Simulation summary

Formula	Symmetry	Case	Method	Remark	Result
BrI	F-43m	-	rev-vdW-DF2	-	mean density of states in a window of roughly ±0.2 eV centred on E_F 2.596 states/eV per atom; Fermi-surface average of v_F 2.097 10⁵ m/s; relative energy E_rel (reference: Cmcm structure) 642.0 meV atom⁻¹
CrCo2Ge	P4/mmm	-	MS-B86bl	-	mean density of states in a window of roughly ±0.2 eV centred on E_F 0.347 states/eV per atom; Fermi-surface average of v_F 3.263 10⁵ m/s; DOS spin polarization near E_F 94.10 %; maximum local spin moment 2.175 Bohr magnetons
Hf2GaC	R3m	-	WC	doubtful: the average over energy may be far from the value at the Fermi level itself, and can even change the other way	mean density of states in a window of roughly ±0.2 eV centred on E_F 0.276 states/eV per atom
ZrFeCo4	F-43m	-1.2% biaxial strain in the (001) plane	DFT (PBEsol)	-	mean density of states in a window of roughly ±0.2 eV centred on E_F 1.094 states/eV per atom; DOS spin polarization near E_F -62.29 %; maximum local spin moment 2.743 Bohr magnetons; E_MCA (positive: easy axis, negative: easy plane) 0.029 meV atom⁻¹; K_u 0.387 MJ/m³; orbital magnetic moment of the most magnetic element 0.077 Bohr magnetons
TiWS3Se	R3m	-	r²SCAN+rVV10	-	mean density of states in a window of roughly ±0.2 eV centred on E_F 0.345 states/eV per atom
YCuO3	R-3c	-	r²SCAN+SOC	-	mean density of states in a window of roughly ±0.2 eV centred on E_F 0.226 states/eV per atom
AuCu4Mg3Zn	Fmm2	-	DFT (PBEsol)	-	mean density of states in a window of roughly ±0.2 eV centred on E_F 0.293 states/eV per atom
Ti4FeAu3	P4/mmm	(110) biaxial strain, ε = -1.5%	DFT (r2SCAN)	-	mean density of states in a window of roughly ±0.2 eV centred on E_F 1.061 states/eV per atom; strain energy 5.087 meV atom⁻¹; average in-plane stress (tensile positive) -3.081 GPa
ZrW2SeS5	Cm	-	rev-vdW-DF2	-	mean density of states in a window of roughly ±0.2 eV centred on E_F 0.605 states/eV per atom
RuO2	C2/m	-	DFT (PBEsol)	-	mean density of states in a window of roughly ±0.2 eV centred on E_F 0.535 states/eV per atom
SiSTe	P2/m	-	DFT (PBEsol)	-	mean density of states in a window of roughly ±0.2 eV centred on E_F 0.180 states/eV per atom
Sc5Sb	Cmmm	-	DFT (r2SCAN)	-	mean density of states in a window of roughly ±0.2 eV centred on E_F 1.521 states/eV per atom
BaNbSb2	R-3m	-	LAK	-	mean density of states in a window of roughly ±0.2 eV centred on E_F 0.692 states/eV per atom; Fermi-surface average of v_F 3.152 10⁵ m/s
B19 MoRh	-	-	vdW-DF-cx	-	mean density of states in a window of roughly ±0.2 eV centred on E_F 0.801 states/eV per atom; Fermi-surface average of v_F 5.028 10⁵ m/s
Cd2PbSiAs4	I-42m	-	DFT (r2SCAN)	-	mean density of states in a window of roughly ±0.2 eV centred on E_F 0.174 states/eV per atom
HfTi2Ga4	Immm	-	DFT (r2SCAN)	-	mean density of states in a window of roughly ±0.2 eV centred on E_F 0.445 states/eV per atom